Computed values

[HSE] Fr3As in P63/mmc, (0001) surface, 5.7 Å film: electron affinity = 1.72 eV